At the harmonic transition-state theory on r2SCAN+rVV10//rev-vdW-DF2 level, the transfer of one hydrogen atom from HCOOH* to the surface, leaving HCOO*, on Ir(211) initially covered with 1.6 EtCp groups/nm² (1.82 nm² cell) (remark: the same calculation in rev-vdW-DF2 missed its lab check on clean surfaces' barriers; any barrier to entering the layer is left out) shows a log10 of the reaction probability per collision from the gas (300 °C, if the layer doesn't block it) of 0.0.